## the aqueous cleavage of the Si-Si bond of SiHF-Si on an edge of a ten-atom cage cut from silicon and capped with H, as on a (100) face (a cluster model of silicon) by water (helped by H3PO4), 3 further explicit waters, etchant at 1 mol/L, associative path
LC-ωPBE-D3(BJ)/SMD//B3LYP-D4 results
remark: this method missed its lab check
largest free energy barrier at 25 °C measured from the reactants or any preceding minimum: 102.3 kJ/mol
log10 k (Eyring, per bond, k in s⁻¹, 25 °C, 1 M etchant): -5.1

## Si–Si bond cleavage in the silicon cluster model Si(OH)₃-Si(OH)₃ by OH⁻ in aqueous solution, 3 extra explicit H2O, [etchant] = 1 M, associative pathway
PBE0-D3(BJ)/SMD//B3LYP-D4 results
remark: this method missed its lab check; B3LYP-D4 and ωB97M-V disagree, so the saddle may be misplaced
largest free energy barrier at 25 °C measured from the reactants or any preceding minimum: 62.5 kJ/mol
log10 k (Eyring, per bond, k in s⁻¹, 25 °C, 1 M etchant): 1.8